DFT results

rocksalt AsSn, +2% uniaxial strain along [001], other dimensions held | DFT-PBEsol | bulk resistivity × MFP, basal plane: 9.318 10⁻¹⁶ Ω m² | c-axis resistivity scaling figure of merit (ρ$_{0λ}$): 9.390 10⁻¹⁶ Ω m² | strain-induced change in total energy: 4.406 meV/atom | uniaxial stress (tension positive): 2.976 GPa
cubic Ag in No. 225, +1.5% biaxial strain in the (001) plane | revPBE | bulk resistivity × MFP, basal plane: 8.795 10⁻¹⁶ Ω m² | c-axis resistivity scaling figure of merit (ρ$_{0λ}$): 8.847 10⁻¹⁶ Ω m²
trigonal Al$_3$CoRh in No. 156 | DFT-PBEsol | bulk resistivity × MFP, basal plane: 7.991 10⁻¹⁶ Ω m² | c-axis resistivity scaling figure of merit (ρ$_{0λ}$): 10.92 10⁻¹⁶ Ω m² | ν$_{VRH}$: 0.296 | polycrystalline longitudinal sound velocity: 6.638 km s⁻¹ | transverse sound velocity v$_t$ of the polycrystalline aggregate: 3.571 km s⁻¹ | elastic-constant Debye temperature T$_D$: 489.2 K
B2 AlCo in No. 221, -1% biaxial strain in the (001) plane | rVV10 | bulk resistivity × MFP, basal plane: 18.41 10⁻¹⁶ Ω m² | c-axis resistivity scaling figure of merit (ρ$_{0λ}$): 14.29 10⁻¹⁶ Ω m² | strain-induced change in total energy: 2.305 meV/atom | average of the two in-plane principal stresses (tension taken as positive): -2.912 GPa
fcc Ir, -3% biaxial strain in the (001) plane | DFT (r2SCAN) | bulk resistivity × MFP, basal plane: 3.786 10⁻¹⁶ Ω m² | c-axis resistivity scaling figure of merit (ρ$_{0λ}$): 3.270 10⁻¹⁶ Ω m² | strain-induced change in total energy: 61.50 meV/atom | average of the two in-plane principal stresses (tension taken as positive): -24.35 GPa
cubic NZr, -3% biaxial strain in the (001) plane | DFT-PBE | bulk resistivity × MFP, basal plane: 6.273 10⁻¹⁶ Ω m² | c-axis resistivity scaling figure of merit (ρ$_{0λ}$): 6.881 10⁻¹⁶ Ω m² | strain-induced change in total energy: 46.19 meV/atom | average of the two in-plane principal stresses (tension taken as positive): -21.71 GPa
fluorite-type AuIn$_2$, -1% biaxial strain in the (001) plane | DFT-PBEsol | bulk resistivity × MFP, basal plane: 11.37 10⁻¹⁶ Ω m² | c-axis resistivity scaling figure of merit (ρ$_{0λ}$): 10.59 10⁻¹⁶ Ω m² | average of the two in-plane principal stresses (tension taken as positive): -0.721 GPa
trigonal RhRu in No. 156 | DFT-PBEsol | bulk resistivity × MFP, basal plane: 4.275 10⁻¹⁶ Ω m² | c-axis resistivity scaling figure of merit (ρ$_{0λ}$): 7.464 10⁻¹⁶ Ω m²
gamma-TiAl in P4/mmm, -1.5% biaxial strain in the (001) plane | DFT (r2SCAN) | bulk resistivity × MFP, basal plane: 8.159 10⁻¹⁶ Ω m² | c-axis resistivity scaling figure of merit (ρ$_{0λ}$): 10.77 10⁻¹⁶ Ω m² | average of the two in-plane principal stresses (tension taken as positive): -2.883 GPa
rhombohedral CY$_2$ in No. 166, at 4.5 GPa | DFT-PBEsol | bulk resistivity × MFP, basal plane: 13.74 10⁻¹⁶ Ω m² | c-axis resistivity scaling figure of merit (ρ$_{0λ}$): 24.96 10⁻¹⁶ Ω m²
hexagonal B$_2$Nb | DFT-PBEsol | bulk resistivity × MFP, basal plane: 6.187 10⁻¹⁶ Ω m² | c-axis resistivity scaling figure of merit (ρ$_{0λ}$): 5.822 10⁻¹⁶ Ω m²
tetragonal CuTi in No. 123, on the lattice of TiGa | DFT-PBEsol | bulk resistivity × MFP, basal plane: 4.963 10⁻¹⁶ Ω m² | c-axis resistivity scaling figure of merit (ρ$_{0λ}$): 7.677 10⁻¹⁶ Ω m²